When Be₂Cd₂STe₃ (No. 25) is calculated with HISS, the minimum optical phonon frequency ω_min at the Γ point (imaginary modes negative) is 33.08 cm^-1.